RuO4 adsorbed on Si0.5Ge0.5(100), with OH on each dimer's Si and H on its Ge, on alternate sides of the row (coverage 0.82 per nm², intact) was studied in r2SCAN+rVV10 (remark: one random arrangement of the alloy; at best metastable, as a reacted form is lower in r2SCAN+rVV10; a bond of the surface opens), where its distortion energy of the surface on adsorption equals 2.39 eV, its adsorbate preparation energy equals 3.39 eV, its interaction energy between the distorted adsorbate and distorted surface equals -8.25 eV, its nonlocal dispersion contribution to the adsorption energy equals -0.25 eV, its ZPE change on adsorption equals 0.02 eV and its highest harmonic wavenumber of the adsorbate equals 977 cm-1.
Within r2SCAN+rVV10, Sn(NMe2)4 adsorbed on aminated monoclinic HfO2(001), with 3.8 bridging NH2 and 3.8 bridging OH per nm² (intact molecule, surface coverage 0.95 nm^-2) (remark: the surface is metastable, as it has a lower form; at best metastable, as a reacted form is lower in r2SCAN+rVV10) is found to have a distortion energy of the surface on adsorption of 0.60 eV, an adsorbate preparation energy of 1.70 eV, an interaction energy between the distorted adsorbate and distorted surface of -3.59 eV and a nonlocal dispersion contribution to the adsorption energy of -1.13 eV.
CO2 on the (111) face of fluorinated bixbyite In2O3 with 3.4 bridging F/nm² (intact molecule, surface coverage 0.56 nm^-2) was studied in r2SCAN+rVV10 (remark: a bond of the surface opens), where its distortion energy of the surface on adsorption equals 1.31 eV, its adsorbate preparation energy equals 2.62 eV, its interaction energy between the distorted adsorbate and distorted surface equals -4.47 eV, its nonlocal dispersion contribution to the adsorption energy equals -0.22 eV, its ZPE change on adsorption equals 0.07 eV and its highest harmonic wavenumber of the adsorbate equals 1653 cm-1.
SiMe3Cl adsorbed on fluorinated α-Al2O3(1-102), with 8.2 terminal F and 8.2 bridging F per nm² (intact molecule, surface coverage 0.82 nm^-2) was studied in r2SCAN+rVV10 (remark: the surface is metastable, as it has a lower form; a bond of the surface opens), where its distortion energy of the surface on adsorption equals 1.01 eV, its adsorbate preparation energy equals 0.22 eV, its interaction energy between the distorted adsorbate and distorted surface equals -2.45 eV and its nonlocal dispersion contribution to the adsorption energy equals -0.31 eV.
CH4 adsorbate on NH2-modified α-cristobalite SiO2(101) (NH2: 4.9 nm⁻²) (intact molecule, surface coverage 0.61 nm^-2) was studied in r2SCAN+rVV10 (remark: the surface is metastable, as it has a lower form), where its distortion energy of the surface on adsorption equals 0.00 eV, its adsorbate preparation energy equals 0.00 eV, its interaction energy between the distorted adsorbate and distorted surface equals -0.21 eV, its nonlocal dispersion contribution to the adsorption energy equals -0.12 eV, its ZPE change on adsorption equals 0.03 eV and its highest harmonic wavenumber of the adsorbate equals 3157 cm-1.
Within r2SCAN+rVV10, octafluorocyclobutane adsorbed on Si(111), with one CH3 on each top Si atom (coverage 0.87 per nm², intact) is found to have a distortion energy of the surface on adsorption of 0.00 eV, an adsorbate preparation energy of 0.01 eV, an interaction energy between the distorted adsorbate and distorted surface of -0.31 eV and a nonlocal dispersion contribution to the adsorption energy of -0.23 eV.
Within r2SCAN+rVV10, aniline adsorbed on amorphous Si3N4 with 4.3 F and 4.3 NH per nm² (intact molecule, surface coverage 0.86 nm^-2) (remark: one small patch, and a learned potential made the glass; the surface is metastable, as it has a lower form) is found to have a distortion energy of the surface on adsorption of 0.64 eV, an adsorbate preparation energy of 0.05 eV, an interaction energy between the distorted adsorbate and distorted surface of -1.60 eV and a nonlocal dispersion contribution to the adsorption energy of -0.43 eV.
Within r2SCAN+rVV10, Si(OEt)4 adsorbed on hydroxylated rutile SnO2(110), with 4.7 terminal OH and 4.7 bridging OH per nm² (coverage 0.78 per nm², intact) is found to have a distortion energy of the surface on adsorption of 0.14 eV, an adsorbate preparation energy of 0.06 eV, an interaction energy between the distorted adsorbate and distorted surface of -1.13 eV and a nonlocal dispersion contribution to the adsorption energy of -0.58 eV.
BF3 on unpassivated, bare Ti(0001) (intact molecule, surface coverage 0.84 nm^-2) was studied in r2SCAN+rVV10 (remark: the slab's magnetism is unchecked; the slab's magnetism is probably much exaggerated; at best metastable, as a reacted form is lower in r2SCAN+rVV10), where its distortion energy of the surface on adsorption equals 0.21 eV, its adsorbate preparation energy equals 1.94 eV, its interaction energy between the distorted adsorbate and distorted surface equals -3.67 eV, its nonlocal dispersion contribution to the adsorption energy equals -0.22 eV, its ZPE change on adsorption equals -0.01 eV and its highest harmonic wavenumber of the adsorbate equals 984 cm-1.
Within r2SCAN+rVV10, Zr(NMe2)4 adsorbed on hydroxylated wurtzite ZnO(0001), with 5.6 bridging OH per nm² (coverage 0.92 per nm², intact) (remark: the slab has an unscreened polarization field; a bond of the surface opens) is found to have a distortion energy of the surface on adsorption of 2.14 eV, an adsorbate preparation energy of 2.15 eV, an interaction energy between the distorted adsorbate and distorted surface of -7.62 eV and a nonlocal dispersion contribution to the adsorption energy of -1.05 eV.
Within r2SCAN+rVV10, SiH(NMe2)3 adsorbed on GaN(0001), with OH on three in four of the top Ga atoms and H2O on the rest (intact molecule, surface coverage 0.95 nm^-2) (remark: the slab has an unscreened polarization field; the surface is metastable, as it has a lower form) is found to have a distortion energy of the surface on adsorption of 0.04 eV, an adsorbate preparation energy of 0.04 eV, an interaction energy between the distorted adsorbate and distorted surface of -0.75 eV and a nonlocal dispersion contribution to the adsorption energy of -0.48 eV.
WF6 adsorbed on Ge(100)-(2×1), with one SH and one H on each dimer, and every SH on the same side of the row (coverage 0.78 per nm², intact) was studied in r2SCAN+rVV10 (remark: the gap nearly closes, so it's sensitive to the cell and method), where its distortion energy of the surface on adsorption equals 0.02 eV, its adsorbate preparation energy equals 0.01 eV, its interaction energy between the distorted adsorbate and distorted surface equals -0.38 eV and its nonlocal dispersion contribution to the adsorption energy equals -0.25 eV.
O3 on unpassivated, bare Ag(111) (intact molecule, surface coverage 0.87 nm^-2) was studied in r2SCAN+rVV10, where its distortion energy of the surface on adsorption equals 0.13 eV, its adsorbate preparation energy equals 0.75 eV, its interaction energy between the distorted adsorbate and distorted surface equals -3.02 eV, its nonlocal dispersion contribution to the adsorption energy equals -0.23 eV, its ZPE change on adsorption equals 0.01 eV and its highest harmonic wavenumber of the adsorbate equals 861 cm-1.
HCOOH on β-Ga2O3(010) with a fluorinated surface of 2.9 terminal and 8.7 bridging F per nm² (intact molecule, surface coverage 0.73 nm^-2) was studied in r2SCAN+rVV10 (remark: the surface is metastable, as it has a lower form), where its distortion energy of the surface on adsorption equals 0.40 eV, its adsorbate preparation energy equals 0.16 eV, its interaction energy between the distorted adsorbate and distorted surface equals -2.24 eV, its nonlocal dispersion contribution to the adsorption energy equals -0.24 eV, its ZPE change on adsorption equals 0.07 eV and its highest harmonic wavenumber of the adsorbate equals 3174 cm-1.
Within r2SCAN+rVV10, CoCp2 adsorbed on bare bixbyite Y2O3(111) (coverage 0.52 per nm², intact) (remark: partly dissociated, with a bond stretched by over 18%) is found to have a distortion energy of the surface on adsorption of 0.65 eV, an adsorbate preparation energy of 3.40 eV, an interaction energy between the distorted adsorbate and distorted surface of -5.35 eV and a nonlocal dispersion contribution to the adsorption energy of -0.60 eV.
CO on the clean (001) surface of tetragonal β-Mo2N-type W2N (intact molecule, surface coverage 0.68 nm^-2) was studied in r2SCAN+rVV10 (remark: the surface is metastable, as it has a lower form), where its distortion energy of the surface on adsorption equals 0.28 eV, its adsorbate preparation energy equals 0.05 eV, its interaction energy between the distorted adsorbate and distorted surface equals -2.49 eV, its nonlocal dispersion contribution to the adsorption energy equals -0.13 eV, its ZPE change on adsorption equals 0.08 eV and its highest harmonic wavenumber of the adsorbate equals 1967 cm-1.
acetylacetone (enol) adsorbed on fluorinated anatase TiO2(001), with 4.7 terminal F per nm² (intact molecule, surface coverage 0.78 nm^-2) was studied in r2SCAN+rVV10 (remark: the real surface's reconstruction is left out), where its distortion energy of the surface on adsorption equals 0.83 eV, its adsorbate preparation energy equals 0.23 eV, its interaction energy between the distorted adsorbate and distorted surface equals -2.43 eV and its nonlocal dispersion contribution to the adsorption energy equals -0.45 eV.
Within r2SCAN+rVV10, RuCp2 adsorbed on bare Pd(111) (coverage 0.95 per nm², intact) (remark: partly dissociated, with a bond stretched by over 18%) is found to have a distortion energy of the surface on adsorption of 0.20 eV, an adsorbate preparation energy of 5.60 eV, an interaction energy between the distorted adsorbate and distorted surface of -7.51 eV and a nonlocal dispersion contribution to the adsorption energy of -1.09 eV.
ClF3 adsorbed on a free monolayer of WSe2 (coverage 0.66 per nm², intact) was studied in r2SCAN+rVV10, where its distortion energy of the surface on adsorption equals 0.01 eV, its adsorbate preparation energy equals 0.07 eV, its interaction energy between the distorted adsorbate and distorted surface equals -0.52 eV, its nonlocal dispersion contribution to the adsorption energy equals -0.20 eV, its ZPE change on adsorption equals 0.00 eV and its highest harmonic wavenumber of the adsorbate equals 625 cm-1.
SiH2Cl2 adsorbed on bare GaP(110) (coverage 0.80 per nm², intact) was studied in r2SCAN+rVV10 (remark: at best metastable, as a reacted form is lower in r2SCAN+rVV10), where its distortion energy of the surface on adsorption equals 0.03 eV, its adsorbate preparation energy equals 0.02 eV, its interaction energy between the distorted adsorbate and distorted surface equals -0.61 eV, its nonlocal dispersion contribution to the adsorption energy equals -0.29 eV, its ZPE change on adsorption equals 0.02 eV and its highest harmonic wavenumber of the adsorbate equals 2307 cm-1.
Within r2SCAN+rVV10, PH3 adsorbed on As-S dimer-terminated GaAs(100)-(2×2) (intact molecule, surface coverage 0.78 nm^-2) (remark: a bond of the surface opens) is found to have a distortion energy of the surface on adsorption of 0.92 eV, an adsorbate preparation energy of 0.13 eV, an interaction energy between the distorted adsorbate and distorted surface of -1.50 eV, a nonlocal dispersion contribution to the adsorption energy of -0.21 eV, a ZPE change on adsorption of 0.09 eV and a highest harmonic wavenumber of the adsorbate of 2451 cm-1.
EtSH adsorbed on bare 4H-SiC(11-20) (intact molecule, surface coverage 0.93 nm^-2) was studied in r2SCAN+rVV10 (remark: at best metastable, as a reacted form is lower in r2SCAN+rVV10), where its distortion energy of the surface on adsorption equals 0.20 eV, its adsorbate preparation energy equals 0.04 eV, its interaction energy between the distorted adsorbate and distorted surface equals -1.79 eV and its nonlocal dispersion contribution to the adsorption energy equals -0.31 eV.
Within r2SCAN+rVV10, Pt(MeCp)Me3 adsorbed on bare hexagonal La2O3(0001) (intact molecule, surface coverage 0.83 nm^-2) is found to have a distortion energy of the surface on adsorption of 0.22 eV, an adsorbate preparation energy of 0.05 eV, an interaction energy between the distorted adsorbate and distorted surface of -1.08 eV and a nonlocal dispersion contribution to the adsorption energy of -0.51 eV.
WF6 on clean TiC(100) (intact molecule, surface coverage 0.82 nm^-2) was studied in r2SCAN+rVV10 (remark: at best metastable, as a reacted form is lower in r2SCAN+rVV10), where its distortion energy of the surface on adsorption equals 0.65 eV, its adsorbate preparation energy equals 4.05 eV, its interaction energy between the distorted adsorbate and distorted surface equals -7.03 eV and its nonlocal dispersion contribution to the adsorption energy equals -0.52 eV.